DFT results

We ran WC on a sheet of Sn2GeS3 (remark: doubtful: it includes the strain energy of another functional's geometry) and found that its energy of mixing from GeS and SnS as such sheets is 4.527 meV/atom.